Q: What does PBE+D3 give for L12 AuCu₃ (+2.25% shear strain between [110] and [001]) (remark: doubtful)?
A: The stress in shear is 1.704 GPa.

Task: estimate the DFT-LDA result for Y4Bi3Sb (Pm-3m) (+4.5% shear strain between [110] and [001]).
Answer: stress in shear 0.811 GPa

Task: estimate the PET-OMat-S (machine-learned potential) result for K₃Nb₂O₉Ta (P4mm, no. 99) (+3% shear strain between [110] and [001]).
Answer: stress in shear 2.131 GPa

Task: estimate the r2SCAN meta-GGA result for NaO₆ScSe₂ (Pnma, no. 62) (+6.75% shear strain between [010] and [100]).
Answer: stress in shear 0.894 GPa